Computed values

Compound	Space group	System	Functional	Remark	Result	measured
monoclinic Ga₂Al₂B₂As₅P	C2	-	DFT-PBEsol	doubtful: it relaxed to a cell whose proportions differ from the given one's by over 8%	mean atomic volume 19.1 Å^3/atom	-
rhombohedral ordered ScP₀.₅As₀.₅	R-3m	(11-20) surface plane, film thickness 3.8 Å	HISS	-	E_vac − E_CBM 3.53 eV	-
Pb3Sn2HgTe6	Pm	Bi substituting for Pb (site 2 of 3), 1 in 6	TASK	-	density of states N(E) averaged over approximately EF ± 0.4 eV 0.182 states/eV per atom	-
rhombohedral NiGaO₃	R-3	(110) surface plane, film thickness 8.0 Å	DFT-PBEsol	-	avg. NN distance rNN 1.831 Å; film thickness measured between the outermost atomic centers 7.970 Å; closest atom–atom distance 1.762 Å	-
tetragonal SrMgZnGa₂	I-4m2	(100) surface plane, film thickness 4.4 Å	DFT-PBEsol	-	surface energy γ 0.88 J m⁻²	-
monoclinic CaZnP	C2/m	(110) surface plane, film thickness 11.2 Å	DFT-HSE06	-	theoretical energy band gap 0.00 eV	-
rhombohedral BaCoSe₂O₈	R-3	N-for-O substitution (N_O) (4-fold site), substituted fraction x = 1/24	DFT-r2SCAN	-	lattice parameter a 4.995 Å; c 23.03 Å; d_avg (doped site to nearest atom) 1.654 Å; volumetric strain based on volume per atom 0.883 %	-
21R-carborundum	-	-	DD-r²SCANH	-	theoretical max. energy gap near EF 3.145 eV; theoretical electronic gap between occupied and empty levels 3.145 eV	band gap 2.86 eV (21R, exciton energy gap, at 4.2 or 6 K)
orthorhombic AuAg	Pmma	-	vdW-DF-cx	-	theoretical energy band gap 0.00 eV	-
Zn4CdS3Se2	Immm	-	DFT-r2SCAN	-	E_f -0.60 eV atom⁻¹	-
Sc2InGa2N5	C2/m	-	PET-OMat-S (machine-learned potential)	-	mean atomic volume 11.2 Å^3/atom	-
BaMg2Au	Cmcm	(001) surface, 12.6 Å film	DFT-PBEsol	-	work function Φ 3.20 eV	-
orthorhombic Fe₅Pt₂Ni	Pbam	-	PBEsol+DMFT	-	highest long-lived on-site d-electron moment in the paramagnetic (PM) phase 2.416 μ_B; maximum short-time (τ = 0) d-shell moment 2.709 μ_B	-
TiCo2NiSi2	Pmn21	-	MACE-MPA-0 (machine-learned potential)	-	mean atomic volume 12.0 Å^3/atom	-
cubic ZrTaCo₄	F-43m	neutral Ta-on-Zr antisite (Ta_Zr), 24 atoms per supercell, pure elements as reference	DFT-PBEsol	-	E_f 0.13 eV	-
monoclinic CaGa₄	C2/m	-	DFT-r2SCAN	-	mean atomic volume 19.8 Å^3/atom	-